Calculated properties

Ba₂HfSe₄ [P2₁/m, #11], V_Se⁰ defect (site 1 of 3), 28-atom simulation cell, with respect to the elemental phases / r2SCAN+SOC (remark: doubtful: it includes the strain energy of another functional's geometry) / formation enthalpy 4.83 eV
TaSnSSe₃ [P3m1, #156], Sn_S⁰ defect, 24-atom simulation cell, with respect to the elemental phases / HSE06+D3(BJ) (remark: doubtful: it includes the strain energy of another functional's geometry) / formation enthalpy 2.11 eV
Rh₂InSi [P4/mmm, #123], V_Rh⁰ defect, 32-atom simulation cell, with respect to the elemental phases / SevenNet-0 (machine-learned potential) / formation enthalpy 1.14 eV
Mg₃Sn₅O₈ [Pm, #6], V_O⁰ defect (site 4 of 8), 32-atom simulation cell, with respect to the elemental phases / rVV10 / formation enthalpy 4.25 eV
Cs₃GeF₇ [P4/mbm, #127], V_Cs⁰ defect (6-fold site), 44-atom simulation cell, with respect to the elemental phases / r2SCAN+D3(BJ) (remark: doubtful: it includes the strain energy of another functional's geometry) / formation enthalpy 6.58 eV
Ir₄CuGa₃ [I4/mmm, #139], Ga_Cu⁰ defect, 32-atom simulation cell, with respect to the elemental phases / r2SCAN meta-GGA / formation enthalpy -1.09 eV
Hf₃TaNi₂ [Fmm2, #42], Hf_Ni⁰ defect, 36-atom simulation cell, with respect to the elemental phases / DFT (PBEsol) / formation enthalpy 2.56 eV
SrPd2InSi [P4/nmm], neutral Pd-on-In antisite, 30-atom cell, from the pure elements / r2SCAN+D3(BJ) / formation enthalpy 0.20 eV
CaPtAl [Pbcm, #57], Pt_Ca⁰ defect, 24-atom simulation cell, with respect to the elemental phases / r2SCAN+SOC / formation enthalpy 1.17 eV
Pt₅SSe₈Te [P3m1, #156], V_Pt⁰ defect (site 5 of 5), 45-atom simulation cell, with respect to the elemental phases / r2SCAN+D3(BJ) / formation enthalpy 2.64 eV
PtNi₂Ga [I4̄m2, #119], V_Ni⁰ defect (site 1 of 2), 32-atom simulation cell, with respect to the elemental phases / PET-OMat-S (machine-learned potential) / formation enthalpy 0.94 eV
CoAg2CuSn4 [P2/m], neutral Co-on-Ag antisite (next to 2 Co and 6 Sn), 32-atom cell, from the pure elements / DFT (PBEsol) / formation enthalpy -0.01 eV
Sc₂HfIr₉ [P4/mmm, #123], V_Sc⁰ defect, 24-atom simulation cell, with respect to the elemental phases / r2SCAN meta-GGA / formation enthalpy 5.01 eV
hexagonal Ge₂Bi₂Te₅ [P3̄m1, #164], V_Te⁰ defect (next to 3 Ge), 36-atom simulation cell, with respect to the elemental phases / rev-vdW-DF2 / formation enthalpy 2.12 eV
In₅Ga₂P₃Sb₄ [Cm, #8], V_P⁰ defect (site 2 of 3), 42-atom simulation cell, with respect to the elemental phases / r2SCAN+D3(BJ) / formation enthalpy 2.21 eV
Ba₂TiSe₄ [P2₁/m, #11], Oᵢ⁰ defect, 28-atom simulation cell, with respect to the elemental phases / r2SCAN+D3(BJ)-ATM (remark: doubtful: it includes the strain energy of another functional's geometry) / formation enthalpy -1.31 eV
SrAgAl6 [P4/mmm], neutral Sr vacancy, 32-atom cell, from the pure elements / PET-MAD-S 1.6 (machine-learned potential) / formation enthalpy 2.98 eV
GdPt₂Ge₂ [P4/nmm, #129], Pt_Ge⁰ defect (5-fold site), 30-atom simulation cell, with respect to the elemental phases / DFT (PBEsol) / formation enthalpy 1.37 eV
CaPtGa [P-6m2], neutral Ga-on-Ca antisite, 36-atom cell, from the pure elements / DFT (PBEsol) / formation enthalpy 1.30 eV
V₃Mn₂Al₂ [R3̄m, #166], Vac_V⁰ defect (4-fold site), 28-atom simulation cell, with respect to the elemental phases / BLYP (remark: doubtful: it includes the strain energy of another functional's geometry) / formation enthalpy 1.33 eV
Al₄PAs₃ [Pmn2₁, #31], V_As⁰ defect (site 3 of 3), 32-atom simulation cell, with respect to the elemental phases / r2SCAN+D3(BJ) / formation enthalpy 4.52 eV
Ca₂Zn₆Si₃ [P31m, #157], Si_Zn⁰ defect (4-fold site), 33-atom simulation cell, with respect to the elemental phases / DFT (PBEsol) / formation enthalpy 0.12 eV
WMo₃S₂Se₆ [Pm, #6], V_Mo⁰ defect (site 3 of 3), 24-atom simulation cell, with respect to the elemental phases / SCAN+rVV10 (remark: doubtful: it includes the strain energy of another functional's geometry) / formation enthalpy 5.50 eV
KCu3Se2 [C2/m], neutral Se vacancy (4-fold site), 36-atom cell, from the pure elements / SCAN+rVV10 (remark: doubtful: it includes the strain energy of another functional's geometry) / formation enthalpy 2.16 eV
HfSnGe2O8 [Imm2], neutral Sn-on-Ge antisite (site 1 of 2), 36-atom cell, from the pure elements / r2SCAN meta-GGA / formation enthalpy -0.21 eV
Hf₅VC₂N₄ [P3m1, #156], Vac_N⁰ defect (site 3 of 4), 48-atom simulation cell, with respect to the elemental phases / r2SCAN meta-GGA (remark: doubtful: the cells may differ in a second way, such as a distortion that only some of them made, so their differences needn't come from the stated change) / formation enthalpy 3.38 eV
In₅AlAs₃Sb₃ [Pm, #6], V_In⁰ defect (site 1 of 5), 24-atom simulation cell, with respect to the elemental phases / rMS-RPBEl (remark: doubtful: it includes the strain energy of another functional's geometry) / formation enthalpy 2.37 eV
AgNiPtO₄ [Imma, #74], V_Ni⁰ defect, 28-atom simulation cell, with respect to the elemental phases / r2SCAN meta-GGA (remark: doubtful) / formation enthalpy 4.26 eV
PdPtGe [P31m, #157], Pt_Ge⁰ defect (next to 3 Pd and 6 Pt), 27-atom simulation cell, with respect to the elemental phases / DFT-LDA (remark: doubtful: it includes the strain energy of another functional's geometry) / formation enthalpy 3.06 eV
Sn₂WMo₂S₁₀ [P1, #1], W_Mo⁰ defect, 30-atom simulation cell, with respect to the elemental phases / r2SCAN meta-GGA (remark: doubtful: it includes the strain energy of another functional's geometry) / formation enthalpy 0.20 eV
HfTiMoCu [P4mm], neutral Hf vacancy, 32-atom cell, from the pure elements / optPBE-vdW (remark: doubtful: it includes the strain energy of another functional's geometry) / formation enthalpy 2.95 eV
CaMg₅Se₆ [C2/m, #12], Ca_Mg⁰ defect (site 2 of 3), 36-atom simulation cell, with respect to the elemental phases / HSE06 hybrid DFT (remark: doubtful: it includes the strain energy of another functional's geometry) / formation enthalpy -1.47 eV